When I on Ge's site in GeSi3 (P-4m2) (an ordered alloy) is calculated with r²SCAN, the minimum I–Si interatomic distance in charge state +1 is 2.72 Å, the magnitude of the I displacement from its lattice site for defect charge +1 is 0.08 Å, the minimum I–Si interatomic distance in charge state 0 is 2.70 Å and the magnitude of the I displacement from its lattice site for defect charge 0 is 0.30 Å. When an I-on-C substitution (IC) in 4H-silicon carbide (on the 2b site with 4 Si neighbours at a mean 1.88 Å) is calculated with HSE06 (remark: this charge state isn't settled), the minimum I–Si interatomic distance in charge state +3 is 2.40 Å, the magnitude of the I displacement from its lattice site for defect charge +3 is 0.02 Å, the minimum I–Si interatomic distance in charge state +2 is 2.39 Å, the magnitude of the I displacement from its lattice site for defect charge +2 is 0.09 Å, the minimum I–Si interatomic distance in charge state +1 is 2.40 Å and the magnitude of the I displacement from its lattice site for defect charge +1 is 0.09 Å.